{"formula": "Nb2MoN3", "sg": "P-6m2", "case": "+1.5% uniaxial strain along [1-100]", "xc": "PBE", "electronic density of states near the Fermi level (within about 0.4 eV) [states/eV per atom]": 0.375}